Compound & Symmetry & Case & Theory & Remark & Result \\
\hline
amorphous InGaZnO4 & - & O atom (neighbours Zn at 1.88 Å (which has 4 O), Zn at 1.88 Å (3 O), In at 2.05 Å (5 O); 2.49 Å from the defect) at an O vacancy holding one H (charge +1; as H on metal; the missing O was bonded to 1 In, 1 Ga and 1 Zn; nearest metals Ga at 1.7 Å, Zn at 2.1 Å, In at 2.3 Å, Zn at 2.8 Å and Zn at 3.0 Å) & LAK ΔSCF on r²SCAN geometries & not checked against measurements; a learned potential made the glass; without the cell's charged background, about 0.2 eV higher per unit of positive charge & XPS chemical shift ΔE_b of the O 1s level relative to its mean in the defect-free film -0.22 eV \\
4H-SiC & P63mc & vacancy of Si, 4H polytype, charge -3, spin 1/2, on the quasi-cubic site of Si, about Cs symmetry, nucleus: Si with 4 C at 1.83 to 1.91 Å, 1.83 Å from the atom with the most spin, mean of 2 alike & PBEsol on HSE06 geometries & a mean over unlike nuclei or directions & net spin within the atom's Voronoi cell 0.009 electrons \\
bare Ru(0001) & - & O atom (bonded to H and C, and to Ru of the surface) of intact adsorbed CF3COOH, coverage 0.99 per nm² & r²SCAN on r²SCAN+rVV10 geometries & - & ground-state Bader charge of O -1.12 e; final-state partial charge on O from Bader analysis, including the charge of the core hole -0.75 e; gain in QTAIM electron population of the adsorbate due to the core hole (exaggerates the charge transfer) 0.56 \\
CH2F⁺ + CHF + 2e⁻ channel in electron ionization of gas-phase CH2FCHF & - & parent molecule: 1,2-difluoroethyl radical & PBE0-D3(BJ)//ωB97X-D3(BJ) & not checked against measurements & thermodynamic energy threshold E_thr at 0 K 13.17 eV \\
vapor-phase elimination of atomic F from InHF to give InH & - & - & ωB97M-V//ωB97X-D3(BJ) & not checked against measurements & bond dissociation energy at 0 K 3.58 eV \\
Si dangling bond (backed by three Si) near the interface of HfO2/SiO2 on Si(001) (model 2) & - & 0.6 Å into the Si from interface 1, the upper (001) face of Si against SiO2, total charge 0, reaction: Si• + H2 → Si-H + H & DFT-HSE06 & one path at one site in one model; this method missed its lab check & energy of the reaction-path starting point relative to the neutral dangling bond and H2 at infinite separation 0.00 eV; E_TS relative to neutral DB + H2(g) 1.14 eV; total-energy change from separated reactants to separated products 1.08 eV \\
RhCl(CO) + H2O → RhH(OH)Cl(CO) (gas phase, oxidative addition) & - & - & transition-state theory with Eckart tunneling on PBE0-D3(BJ)//ωB97X-D3(BJ) & the same calculation in ωB97M-V missed its lab check on rates; needs a change of spin, so may be far slower; may be far slower at low pressure & log10 of the high-pressure rate constant k_∞ (cm³ molecule⁻¹ s⁻¹) on the singlet potential energy surface at T = 100 °C -19.4; log10 of the high-pressure rate constant k_∞ (cm³ molecule⁻¹ s⁻¹) on the singlet potential energy surface at T = 200 °C -18.0; log10 of the high-pressure rate constant k_∞ (cm³ molecule⁻¹ s⁻¹) on the singlet potential energy surface at T = 300 °C -17.0; log10 of the high-pressure rate constant k_∞ (cm³ molecule⁻¹ s⁻¹) on the singlet potential energy surface at T = 400 °C -16.3 \\
elementary step SiCl2CH3* → SiClCH3* + Cl* on the Ni-terminated (100) surface of δ-Ni2Si (axes b < a < c) & - & - & harmonic transition-state theory on rev-vdW-DF2 & this method missed its lab check on barriers & log10 of the forward rate constant in s⁻¹ at 200 °C 10.0; log10 of the forward rate constant in s⁻¹ at 300 °C 10.5; log10 of the forward rate constant in s⁻¹ at 400 °C 10.8; log10 of the reverse rate constant in s⁻¹ at 300 °C, per site at unit coverages 9.8 \\
amorphous 10:1:1 indium-gallium-zinc oxide & - & In atom (bonded to 6 O at 2.12 to 2.21 Å), defect-free quenched configuration #3 & r²SCAN with semicore states & such values missed their lab check, which had only other elements; a learned potential made the glass & ¹¹⁵In quadrupolar coupling constant C_Q 73 MHz \\
Sn–Hf pair (neutral atoms, isolated) & - & lowest-energy spin-unrestricted solution found & scalar-relativistic r²SCAN & spin-contaminated, so the true ground state's may differ & N↑ − N↓ at 1.6 Å separation 0.00; N↑ − N↓ at 1.8 Å separation 0.00 \\
ZrO2:La (Pca2₁, La on 6.25% of cation sites, 1.56% of O sites vacant for charge balance), dopants filling adjacent (010) cation planes in turn & - & σ = 0, Zr30La2O63 cell, uniform +P → tetragonal → −P switching & r²SCAN+rVV10 & this method missed its lab check; real films switch at far lower fields & homogeneous-switching coercive field from the path's steepest slope, forward 16.3 MV/cm; intrinsic switching field from the maximum slope of the energy path, backward 10.3 MV/cm \\
Σ3 (110)/(114) asymmetric tilt boundary about [1-10] in CsCl-type IrAl & - & - & DFT-r2SCAN & - & closest Al-Al approach 2.72 Å; minimum Al–Ir separation 2.46 Å; closest Ir-Ir approach 2.84 Å \\
Si(111) whose top-layer Si atoms each carry one H & - & etch step (*Si)SiH3 + H(g) → *Si• + SiH4(g) (H• breaking the last Si-Si back bond; once the site has reacted with 2 H2), 1.15 nm² slab cell & r²SCAN+rVV10 & - & ZPVE correction to ΔE_rxn (separated products relative to separated reactants) 0.14 eV \\
Si dangling bond (backed by one Ge, one O and one Si) with added OH near the interface of HfO2/SiO2 on Si0.75Ge0.25(001) strained to Si & - & distance into Si0.75Ge0.25 from interface 1: 0.6 Å (upper (001) face of Si0.75Ge0.25, SiO2 overlayer) & HISS & one site in one model; shallow levels aren't counted; a lower structure may be missing & stable charge state for E_F from E_V to E_C in Si0.75Ge0.25 0.00 e \\
vacancy-compensated Pr-doped Pca2₁ HfO2, Pr on 12.5% of cation sites and vacancies on 3.12% of O sites & - & no applied stress, one SQS realization with cell contents Hf28Pr4O62 & DFT (LDA) & not checked against measurements; the polar phase is strongly distorted & B_VRH 219 GPa; shear modulus G (VRH) 95 GPa \\
the gas-phase ion-pair formation e⁻ + HfCpBr → HfCp⁺ + Br⁻ + e⁻ & - & - & B2GP-PLYP-D3(BJ)//ωB97X-D3(BJ) & not checked against measurements; a ground state's spin is unsure & thermodynamic energy threshold E_thr at 0 K 7.58 eV \\
α-quartz SiO2(10-10) with 7.6 vicinal silanols per nm² & - & recoil ejection of OH from the surface, whole OH group kicked along the outward surface normal, 1 O–Si bond to the surface, group's O atom 0.01 Å below the topmost atom, 1.31 nm² cell, 0 K & r²SCAN molecular dynamics & not checked against measurements & estimated final outward KE of escaped OH following a recoil of 7.778 eV 0.35 eV; estimated final outward KE of escaped OH following a recoil of 9.24 eV 2.00 eV \\
Si2Cl6 adsorbate on hexagonal La2O3(0001) bearing 10.0 OH per nm² from hydroxylation & - & not dissociated, surface concentration 0.83E14 cm-2 & HSE06-D3//r²SCAN+rVV10 & not checked against measurements; one of several forms of this termination; the surface is metastable, as it has a lower form; at best metastable, as a reacted form is lower in r2SCAN+rVV10; a bond of the surface opens & binding energy to the surface (negative if bound) -3.12 eV \\
second intermediate in the aqueous cleavage of the Si-O bond of Si(NH2)3-OSiH3 (a cluster model of silicon oxynitride) by acid hydrolysis with H3O⁺ & - & 3 further explicit waters, etchant at 1 mol/L, associative path; at this point: adduct & ωB97M-V/SMD//B3LYP-D4 & - & Wiberg bond order between the central Si and the leaving O 0.67; IAO atomic charge at the Si centre 1.80 e; IAO partial charge of the leaving oxygen atom -1.02 e \\
the transition state of the gas-phase ligand exchange SiH3N(CH3)2 + SiH3N(CH3)2 → SiH2(N(CH3)2)2 + SiH4 & - & singlet path & ωB97X-D3(BJ) & - & length of the breaking Si–H bond 1.87 Å; bond order (Mayer) of the Si–H bond undergoing cleavage 0.31; length of the breaking Si–N bond 1.94 Å; bond order (Mayer) of the Si–N bond undergoing cleavage 0.64; forming Si–N bond length 1.85 Å; Mayer bond order between the bond-forming Si and N atoms 0.73 \\
first intermediate in the aqueous cleavage of the Si-N bond of Si(NH2)2(OH)-NH2 (a cluster model of silicon nitride) by F⁻ & - & 3 further explicit waters, etchant at 1 mol/L, associative path; at this point: adduct & B3LYP-D4/C-PCM & - & Si–N distance to the leaving group 1.780 Å; d(Si–F) of the new bond 1.819 Å; angle between the newly bound group and the leaving group at the reaction center 87 degrees \\
aqueous cleavage of the Si-H bond of SiH-H on an edge of a ten-atom cage cut from silicon and capped with H, as on a (100) face (a cluster model of silicon) by OH⁻ & - & 3 added explicit waters, c(etchant) = 1 mol/L, along the associative path & ωB97M-V/SMD//B3LYP-D4 & this method missed its lab check; in ωB97M-V/SMD it lies below a neighboring minimum, so is no barrier from that side & TS3 free energy referenced to the free reactants (H transfer, 25 °C) 47.9 kJ/mol \\
atomic H adsorbed on bare Ag(111) & - & coverage 0.87 per nm² & rev-vdW-DF2 & the same calculation in r2SCAN+rVV10 missed its lab check & binding energy to the surface (negative if bound) -2.23 eV; adsorption energy E_ads, with ½ E(H2) as the adsorbate reference 0.20 eV \\
the gas-phase reaction [B(vinyl)Cl2]2 → 2 B(vinyl)Cl2 & - & - & PBE0-D3(BJ) & not checked against measurements; the dimer is a loose pair & heat of dissociation at 298 K 15.6 kJ/mol; entropy of reaction, ΔS_rxn (T = 298 K, P = 1 bar) 161 J/(mol K) \\
gas-phase dissociative electron attachment e⁻ + AsHMe → AsMe⁻ + H & - & - & PBE0-D3(BJ)//ωB97X-D3(BJ) & not checked against measurements & thermodynamic energy threshold E_thr at 0 K 2.15 eV \\
RuAl & Pm-3m & Ti substituting for Al & r²SCAN + defect scattering theory & not checked against measurements & specific residual resistivity (dilute limit) 2.99 μΩ cm per at.% \\
cubic SiC (3C, F-43m) doped with 7.6×10²⁰ cm⁻³ Ge (1.56% of the C sites) & - & neutral dopants on a regular lattice, r2SCAN cell of the dopant-free crystal, SOC off & DFT-r2SCAN & not checked against measurements; the valence band edge is ill-defined & theoretical mean in-gap impurity-band position ⟨E_IB⟩ − E_VBM 0.34 eV; theoretical E_bottom(in-gap impurity band) − E_V 0.17 eV; theoretical upper edge of the dopant-induced band in the gap with respect to the valence-band maximum 0.48 eV; fractional occupancy f of the in-gap impurity band 100 %; Ge contribution to the impurity band in the band gap 23 %; combined contribution of the sites adjacent to the Ge dopant to the in-gap defect band 16 % \\
gaseous BCl2(OH2) & - & name: aquadichloroboron & ωB97X-D3(BJ) & - & centre-to-ligand B–Cl distance 1.797 Å; interatomic distance d(B-O) 1.646 Å; ∠Cl–B–Cl 118 degrees; minimum bond angle θ(Cl–B–O) 104 degrees; maximum Cl-B-O angle 105 degrees \\
GaP & F-43m & 1/6[11-2](111) slip, glide set, electron-doped to 10×10²⁰ e⁻/cm³ & PBEsol on r²SCAN geometries & not checked against measurements & unstable SFE with out-of-plane relaxation only 1371 mJ/m²; GSFE at full slip (normal relaxation only) 25.1 mJ/m² \\
amorphous TiO2 with 4.1×10¹⁴ OH/cm² & - & reaction MoCp2H2 → MoH(C5H5)2* + H* (MoCp2H2 = bis(cyclopentadienyl)dihydridomolybdenum), in-plane cell area 1.46 nm² & rev-vdW-DF2//r²SCAN+rVV10 & not checked against measurements; one patch of a glass that a learned potential made & reaction energy to the adsorbed products, relative to the separated reactants 0.33 eV \\
interstitial H near the interface of SiO2 on the polar faces of 4H-SiC & - & 4.6 Å into the 4H-SiC from interface 1, the Si face, (0001), of 4H-SiC against SiO2, bonded to 1 C + 1 Si at charge +1, bonded to 3 Si at charge -1 & HISS & one site in one model; a metastable level in HSE06; its depth differs with its charge; the same calculation in HSE06 missed its lab check & thermodynamic transition level ε(0/-1) relative to the 4H-SiC valence band maximum 1.56 eV \\
rutile TiO2 with 3 Ti replaced by Ce in a supercell of 8 formula units & - & one quasi-random cell, stress-free, space group C2, the ideal rutile cell's axes a ≤ b, single domain at 0 K and fixed strain & DFT (LDA) & the same calculation in r2SCAN+rVV10 missed its lab check; the cell is polar, so this may be a frozen ferroelectric's response; undoped rutile TiO2 comes out much too soft & average static dielectric constant 43.5; ε_a(0) 40.4; static permittivity ε_b 40.4; static permittivity parallel to the c axis 49.6 \\